[GGA-PBEsol] orthorhombic NiB (nickel boride) (space group Cmcm), (0 0 1) face, 5.9 Å thick: surface formation energy = 2.8 J/m²